Computed values

With RPBE//rev-vdW-DF2, we obtain for the reaction Co(CO)4* → Co(CO)3* + CO* on Al/Co-terminated CoAl(110) precovered with 4.4 H per nm² (slab area 0.91 × 10⁻¹⁴ cm² per cell) (remark: it may split as it lands) an activation energy from the adsorbed reactant of 0.04 eV.
Calculations on interstitially incorporated Ge in amorphous MoN (largest interstitial voids as initial sites, relaxed, arithmetic mean over sites) with PBEsol on r2SCAN geometries (remark: the same calculation in r2SCAN missed its lab check; a learned potential made the glass; an estimate, as the glass settled further at some sites; single hops understate the barrier to diffusion) yield a solution energy at the saddle point of the lowest-barrier hop, relative to bulk Ge of 2.20 eV.
Calculations on the reaction Ru(CH2CHCHCH2)(PhEt)* → Ru(cyclo[C(CHCH3)CHCHCHCHCH])(CH2CHCHCH2)* + H* on Ru(0001) precovered with 3.8 NH per nm² (1.59 nm² cell, PhEt: ethylbenzene) with harmonic transition-state theory on optB88-vdW//rev-vdW-DF2 (remark: the same calculation in rev-vdW-DF2 missed its lab check on clean surfaces' barriers; a bond is so stretched that an adsorbate may be little more than its pieces; may be too fast, as any rise to the separated fragments isn't counted) yield a log10(k1/s⁻¹), forward step, T = 200 °C of 8.2, a log10(k1/s⁻¹), forward step, T = 300 °C of 8.8 and a log10(k1/s⁻¹), forward step, T = 400 °C of 9.3.
With r²SCAN, we obtain for a Zn atom (with a share of the trapped electrons; neighbours O at 1.92, 2.03 and 2.25 Å; nearest metal Ga at 2.37 Å; 2.36 Å from the defect) at interstitial H (charge -1; as a hydroxyl; nearest metals Zn at 2.3 Å, Zn at 2.4 Å, Zn at 2.4 Å, Zn at 2.7 Å and Ga at 2.9 Å) in a-GaZnO (Ga:Zn = 1:2) (remark: such values missed their lab check; a learned potential made the glass; it may ionize in a larger cell; metals trap two of the electrons, and in HSE06 such forms are almost never as stable as charge +1; includes a lasting rearrangement of the glass) a zinc-67 quadrupolar coupling C_Q of -26.1 MHz and a quadrupolar asymmetry of 0.74.